Computed values

r²SCAN+rVV10 run on clean a-InGaZnO4 surface, etch step NF3(g) → F (on 2 Zn) + NF2 (on 1 O) (NF3 breaking its N-F bond), A_cell = 1.16 nm² (remark: one patch of a glass that a learned potential made) finished: zero-point correction to the activation barrier (from the adsorbed state) = -0.03 eV, zero-point correction to the transition-state energy (relative to the separated reactants) = 0.00 eV, zero-point correction to the adsorption energy before reaction = 0.03 eV, zero-point correction to the reaction energy (from the separated reactants to the product) = 0.02 eV
ωB97X-D3(BJ) run on transition state of the gas-phase abstraction Co(EtCp)2 + CH3 → Co(cyclo[C(CH2CH2)CHCHCHCH])(EtCp) + CH4, along the triplet reaction coordinate finished: magnitude of the imaginary frequency = 1821 cm-1, total Hirshfeld charge on the first reactant's atoms = 0.02 e, net spin population on the first reactant's atoms = 1.50
DFT (r2SCAN) run on amorphous InGaZnO_x (In/Ga/Zn molar ratio 1/1/2), O atom (bonded to 1 In, 1 Ga and 1 Zn; 3.04 Å from the defect) at an O vacancy (charge +2; the missing O was bonded to 2 In and 1 Ga; nearest metals In at 2.3 Å, In at 2.3 Å, Ga at 3.2 Å, Ga at 3.3 Å and Ga at 3.3 Å) (remark: not checked against measurements; a learned potential made the glass; includes a lasting rearrangement of the glass; without the cell's charged background, about 0.2 eV higher per unit of positive charge; with the core hole its sign may differ) finished: initial-state O 1s binding-energy shift (relative to its element's mean in the defect-free film) = 0.33 eV, initial-state O 1s binding-energy shift (relative to the same atom without the defect) = 0.55 eV
HSE06 on r²SCAN+rVV10 geometries run on rocksalt-structured ZnO with 8.33% of its cation sites taken by Na and 8.33% by Y, 0 GPa, Zn40Na4Y4O48 quasirandom supercell, single configuration (remark: the same calculation in r2SCAN+rVV10 missed its lab check) finished: energy relative to the wurtzite phase = 149.4 meV per formula unit